Calculated properties

| crystal | case | theory | remark | result |
|---|---|---|---|---|
| SiO2 on (001) silicon (model 4) | Si dangling bond (backed by three Si, a model of the Pb1 centre) near the interface, depth in Si = 0.8 Å, relative to interface 2 | TASK | one site in one model; the same calculation in HSE06 failed its lab check | E(0/-1) − E_V, with E_V of Si 0.83 eV |
| unmodified (-111) face of monoclinic-phase HfO2 | ligand transfer O* + NbCl5 → O-NbCl4* + Cl*, which hands Cl to a top Hf atom (originally bonded to 6 O), lateral cell area of 1.31 nm² | HSE06-D3(BJ)//r2SCAN+rVV10 | not checked against measurements | E_ads before reaction (negative = bound) -3.70 eV; reaction energy with the separated reactants as the zero of energy -4.04 eV; minimum ΔE_rxn over the sites sampled (separated reactants → product) -4.20 eV |
| gaseous CoCl(PH3) | name: chloro(phosphine)cobalt | ωB97M-V//ωB97X-D3(BJ) | not checked against measurements | adiabatic ionisation energy 7.69 eV |
| elementary step CH3C(CH2)CH2* → TMM* + H* on Ru(0001) (TMM = trimethylenemethane) | tmm: trimethylenemethane | rev-vdW-DF2 | this method missed its lab check | barrier height from the adsorbed reactant to the transition state 0.35 eV |
| CH3C(O)OOH + SiH(OH)(GeH3)(SiH3) → CH3COOH + Si(OH)2(GeH3)(SiH3) (in water) | 1 molar in pure water, molecules treated as undissociated, explicit solvent omitted | LC-ωPBE-D3(BJ)/SMD//B3LYP-D4 | checked against only a few measurements | Δ_rG(25 °C) -437.7 kJ/mol |
| P2O5-SiO2 glass with an atomic ratio Si:P of 8:1 (model composition Si32P4O74) | reaction P=O + H2O → P(OH)-OH of one molecule with one P=O bond, at one 1.45 Å bond picked as typical, with the attacked P bonded to O at 1.45, O at 1.55, O at 1.55 and O at 1.59 Å, and the double bond's O to 1 P, before the molecule comes | r2SCAN+rVV10 | the glass is a bond-switching model | q_Bader(attacked P) 3.78 e; net Bader charge on the double-bond oxygen -1.48 e |
| gas-phase reaction AlCl2(NEt2) → AlCl2 + NEt2 | - | a collision-limit estimate on CCSD(T)//PBE0-D3(BJ) | not checked against measurements | log10 k_∞ (s⁻¹), upper bound, 200 °C -23.5; log10 k_∞ (s⁻¹), upper bound, 300 °C -15.9; log10 k_∞ (s⁻¹), upper bound, 400 °C -10.6 |
| a-Si3N4 surface bearing 4.3 NH2 groups and 4.3 NH groups per nm² | reaction N-H* + Hf(NMe2)4 → N-Hf(NMe2)3* + HNMe2 (Hf(NMe2)4 = tetrakis(dimethylamido)hafnium) at a full inhibitor layer of trichloro(propyl)silane (bound by Si(nPr)Cl3 + H* → SiC3H7Cl2* + HCl; 2.6 per nm²), lateral cell area: 1.16 nm² | optB88-vdW//r2SCAN+rVV10 | not checked against measurements; its edge-sharing tetrahedra may be unusually reactive; one patch of a glass that a learned potential made; the slab has a lower form | reaction energy from the separated reactants to the adsorbed products 0.92 eV |
| AlN(0001) surface terminated by NH2 on three quarters of the top Al and by NH3 on the remaining quarter | reaction N-H* + HfCp(NMe2)3 → N-Hf(NMe2)3* + CpH (HfCp(NMe2)3 = (cyclopentadienyl)tris(dimethylamido)hafnium), lateral cell area 1.00 nm², under 10 Pa of gas | transition-state theory on optB88-vdW//r2SCAN+rVV10 | r2SCAN+rVV10 missed its lab check on sticking probabilities; a lower path may exist; the polar slab has an unscreened field; with estimated vibrations | base-10 logarithm of the unimolecular rate constant from the adsorbed state in s⁻¹ at 250 °C -18.3 |
| surface reaction PH(ads) → H(ads) + P(ads) on Si-terminated Mo3Si(110) | - | harmonic transition-state theory on rev-vdW-DF2 | this method missed its lab check on barriers | log10 k_fwd (s⁻¹) at 200 °C 11.7; log10 k_fwd (s⁻¹) at 300 °C 12.0; log10 k_fwd (s⁻¹) at 400 °C 12.2; log10 of the reverse reaction rate per site in s⁻¹ at unit coverages and 300 °C 11.0 |
| a-InGaZnO4 at a low density of 5.24 g/cm³ | O atom (neighbours Zn at 1.92 Å (which has 4 O), In at 2.16 Å (5 O), In at 2.38 Å (4 O), In at 2.41 Å (6 O); 2.63 Å from the defect) at an O vacancy holding one H (charge 0; as H on metal; the missing O was bonded to 2 In and 2 Zn; nearest metals In at 2.1 Å, Zn at 2.4 Å, In at 2.4 Å, Zn at 2.6 Å and Ga at 4.1 Å) | HSE06 on r2SCAN geometries | not checked against measurements; a learned potential made the glass; this form is never the stable one in HSE06 | ¹⁷O a_iso -52.7 MHz; principal value of A(¹⁷O) with the smallest magnitude -40.5 MHz; intermediate-magnitude ¹⁷O A-tensor principal component -41.1 MHz; principal value of A(¹⁷O) with the largest magnitude -76.4 MHz |
| WOCl4 adsorbed on the clean TiN(100) surface | not dissociated, surface concentration 0.86E14 cm-2 | r2SCAN+rVV10 | - | substrate deformation energy E_def,sub 1.07 eV; distortion energy of the adsorbate, E_dist,ads 2.97 eV; interaction energy of adsorbate and substrate frozen in their adsorbed geometries -9.13 eV; non-local van der Waals contribution to the adsorption energy -0.72 eV; adsorption-induced change in zero-point energy 0.02 eV; highest normal-mode wavenumber of the adsorbate in the harmonic approximation 760 1/cm |